At the DFT (r2SCAN) level, the (10-11) surface of hexagonal InTi₂P (space group P6₃/mmc, No. 194) shows a surface energy of 1.32 J/m2.